DFT results

tetragonal BaMnSb₂ [P4/nmm]; PBE; net magnetic moment 0.00 μB/atom
rhombohedral Zr₅Pb₂C₃ [R3̄m]; r2SCAN; net magnetic moment 0.00 μB/atom